DFT-HSE06 predicts that Ba2AsTaO6 (space group Fm-3m) has an onset of strong absorption (10 per μm) of 3.798 eV, a reflectance at 589 nm of 16.75 %, a refractive index at 589 nm of 2.385, an extinction coefficient at 589 nm of 0.000, a refractive index at 193 nm of 2.767 and an extinction coefficient at 193 nm of 1.609. N12 predicts that wurtzite-derived Mg2PN3 (-0.75% uniaxial strain along [001]) has an onset of strong absorption (10 per μm) of 5.229 eV, a reflectance at 589 nm of 12.68 %, a refractive index at 589 nm of 2.106, an extinction coefficient at 589 nm of 0.000, a refractive index at 193 nm of 2.748 and an extinction coefficient at 193 nm of 0.858. HSEsol predicts that PSeCl (space group #11) (on the lattice of AsSeCl) has an onset of strong absorption (10 per μm) of 2.335 eV, a reflectance at 589 nm of 34.05 %, a refractive index at 589 nm of 3.782, an extinction coefficient at 589 nm of 0.269, a refractive index at 193 nm of 1.091 and an extinction coefficient at 193 nm of 1.923. DFT-r2SCAN predicts that LiAgAl2Sn2Se8 (space group #44) (+1% uniaxial strain along [001]) has an onset of strong absorption (10 per μm) of 2.586 eV, a reflectance at 589 nm of 25.30 %, a refractive index at 589 nm of 2.982, an extinction coefficient at 589 nm of 0.335, a refractive index at 193 nm of 1.939 and an extinction coefficient at 193 nm of 2.296. DSH predicts that ScCl3 (space group #59) has an onset of strong absorption (10 per μm) of 6.785 eV, a reflectance at 589 nm of 7.653 %, a refractive index at 589 nm of 1.765, an extinction coefficient at 589 nm of 0.000, a refractive index at 193 nm of 2.156 and an extinction coefficient at 193 nm of 0.001. DFT-r2SCAN gives KAlSe2 (space group #140) (-1.2% biaxial strain in the (001) plane) an onset of strong absorption (10 per μm) of 4.335 eV, a reflectance at 589 nm of 15.70 %, a refractive index at 589 nm of 2.312, an extinction coefficient at 589 nm of 0.000, a refractive index at 193 nm of 2.706 and an extinction coefficient at 193 nm of 1.986. DFT-HSE06 gives CdBe2S3 (space group #9) an onset of strong absorption (10 per μm) of 4.878 eV, a reflectance at 589 nm of 15.68 %, a refractive index at 589 nm of 2.311, an extinction coefficient at 589 nm of 0.000, a refractive index at 193 nm of 3.102 and an extinction coefficient at 193 nm of 0.964. DFT-HSE06 gives PbTe (space group P63/mmc) (+1% uniaxial strain along [0001]) an onset of strong absorption (10 per μm) of 1.940 eV, a reflectance at 589 nm of 52.90 %, a refractive index at 589 nm of 6.113, an extinction coefficient at 589 nm of 1.146, a refractive index at 193 nm of 0.817 and an extinction coefficient at 193 nm of 2.178. In experiments on unstrained PbTe (Fm-3m), the refractive index is 5.73 (extrapolated to infinite wavelength). sX-LDA gives CdAs2 (space group #98) (+2% biaxial strain in the (110) plane) an onset of strong absorption (10 per μm) of 1.751 eV, a reflectance at 589 nm of 43.94 %, a refractive index at 589 nm of 4.664, an extinction coefficient at 589 nm of 1.093, a refractive index at 193 nm of 1.220 and an extinction coefficient at 193 nm of 2.186. DFT-r2SCAN gives Cs2AlGaC4O12 (space group #2) (+2% uniaxial strain along [100]) an onset of strong absorption (10 per μm) of 5.880 eV, a reflectance at 589 nm of 6.388 %, a refractive index at 589 nm of 1.677, an extinction coefficient at 589 nm of 0.000, a refractive index at 193 nm of 1.990 and an extinction coefficient at 193 nm of 0.287. TASK predicts that WO3 (space group #182) (on the lattice of TeO3) has an onset of strong absorption (10 per μm) of 2.841 eV, a reflectance at 589 nm of 24.52 %, a refractive index at 589 nm of 2.962, an extinction coefficient at 589 nm of 0.000, a refractive index at 193 nm of 1.221 and an extinction coefficient at 193 nm of 1.689. Experimentally, unstrained WO3 (P21/c) has a refractive index of 2.5 (single crystal, 298 K, mean of principal indices, modified Chaulnes method). r2SCAN+D3(BJ) gives MgSn2Zn3O6 (space group P4mm) an onset of strong absorption (10 per μm) of 2.741 eV, a reflectance at 589 nm of 19.10 %, a refractive index at 589 nm of 2.542, an extinction coefficient at 589 nm of 0.154, a refractive index at 193 nm of 1.947 and an extinction coefficient at 193 nm of 1.026.